Simulation summary

In experiments on unstrained CdS (wurtzite, P63mc), the band gap is 2.5 eV (bulk). With SCAN0, we obtain for rock-salt CdS (space group Fm-3m) (+3% biaxial strain in the (111) plane) a calculated band gap of 2.06 eV.
With mTASK, we obtain for Ga2CS (space group I-42d) a calculated band gap of 2.81 eV.
With HISS+SOC, we obtain for Ta4Cr3 (space group P6/mmm) a calculated band gap of 0.00 eV.
Calculations on Tl3AsO4 (space group P63) with GAM yield a calculated band gap of 2.41 eV.
Calculations on In3Au6Bi2Sb (space group P1) with HSE yield a calculated band gap of 0.00 eV.
With GLLB-SC, we obtain for CdSiF6 (space group R-3) (ε_biax = +1% in the (10-10) plane) a calculated band gap of 9.16 eV.
Calculations on Ca3Tl3SeS2Cl3 (space group Cm) (uniaxial [100] strain of +1%) with HSE yield a calculated band gap of 3.24 eV.
With HISS, we obtain for Y2AlGaO6 (space group P21/c) a calculated band gap of 8.27 eV.
Calculations on HfPd6Zn (space group P4/mmm) (+1.5% biaxial strain in the (001) plane) with HISS yield a calculated band gap of 0.00 eV.
Calculations on Ta3Nb2Zn (space group P4/mmm) with GGA-PBEsol yield a calculated band gap of 0.00 eV.
With TASK, we obtain for HfSnPt2Se8 (space group P2/m) a calculated band gap of 0.74 eV.
Calculations on Cd3Sn3Se5Te (space group P3m1) (at the lattice parameters of Cd3Zn3Se5Te) with GGA-PBEsol yield a calculated band gap of 0.00 eV.
Calculations on YScPd2 (space group Fm-3m) (at the lattice parameters of YScCu2) with HSE yield a calculated band gap of 0.00 eV.
Experimentally, unstrained BaO (Fm-3m) has a band gap of 3.9 eV. Calculations on B1 BaO (ε_biax = +1.2% in the (001) plane) with r²SCAN yield a calculated band gap of 2.30 eV.
With DD-RSH-CAM, we obtain for In2ZrF6 (space group P-3m1) a calculated band gap of 4.81 eV.
Calculations on LiMoOsGa (space group F-43m) (at the lattice parameters of LiMoOsAl) with HSE yield a calculated band gap of 0.00 eV.